First-principles data

| Formula | Symmetry | Case | Method | Remark | Result |
|---|---|---|---|---|---|
| Sr2PbHfO6 | Fm-3m | - | DFT (PBEsol) | - | energy of formation -2.6 eV per atom |
| ordered Sn0.375Si0.125Ge0.5 | P-43m | - | PBE+D3(BJ) | doubtful: it includes the strain energy of another functional's geometry | energy of formation 0.1 eV per atom |
| Hf3ZrTi2N6 | P2/m | neutral point defect Zr_Hf (site 1 of 2), supercell size: 24 atoms, reference: pure elements | PET-OMAD-S (machine-learned potential) | - | defect formation energy -0.1 eV |
| ScInN2 | P4/mmm | C substituting for N (next to 2 In and 4 Sc), 1 in 16 | DFT (PBEsol) | - | calculated gap between filled and empty levels 0.000 eV |
| TiPtGe2(100) surface | Pmn21 | thickness t = 5.5 Å | DFT (PBE) | doubtful: it includes the strain energy of another functional's geometry | surface energy 1.3 J/m² |
| Zr4Nb2CN5 | P2/m | near pair | DFT (r2SCAN) | - | density of states within about 0.4 eV of the Fermi level 0.331 states/eV per atom |
| IrCoGeSi | P21 | - | DFT (PBEsol) | doubtful: it includes the strain energy of another functional's geometry | energy of formation -0.4 eV per atom |
| Ni3SnPbS2 | R-3m | - | DFT (PBE) | - | elastic constant C44 37.21 GPa; energy of mixing from Ni3Pb2S2 and Ni3Sn2S2 in the R-3m structure 6.558 meV/atom; Poisson's ratio (Hill average) 0.310; longitudinal speed of sound in a polycrystal 3.548 km/s; transverse speed of sound in a polycrystal 1.861 km/s; elastic Debye temperature 238.0 K |
| Ti3AlN4 | P3m1 | neutral point defect Va_N (site 3 of 4), supercell size: 32 atoms, reference: pure elements | PET-MAD-S 1.6 (machine-learned potential) | - | defect formation energy 4.8 eV |
| Bi2Sb4Te9 | - | neutral point defect Sb_Te (site 3 of 9) in a sheet, simulation box of 30 atoms | PBE+D3(BJ) | doubtful: the moment doesn't fit the electron count, so bands are partly filled on this k-mesh | net spin moment of the cell 0.605 μB; largest spin moment on one atom 0.116 μB |
| LaYAl2O6 | R32 | neutral La vacancy, 40-atom cell, from the pure elements | MACE-MPA-0+D3(BJ) (machine-learned potential) | - | defect formation energy 12.7 eV |
| ordered Sn1.5Si7.5Ge8Sb | R3m | distant dopant pair | DFT (PBE) | - | interaction energy of the pair (negative for attraction) -0.151 eV |